[PBE0-D3(BJ)] gas-phase reaction YCp2I → YCp2 + I: length of the Y-I bond to the dissociating ligand before dissociation = 2.894 Å, overall Wiberg-Mayer bond order between the leaving ligand and the rest of the complex = 0.87, reciprocal of the compliance constant of the bond that breaks = 104 N/m, net Bader charge on the leaving group in the reactant = -0.73 e, electronic dissociation energy to frozen fragments = 433 kJ/mol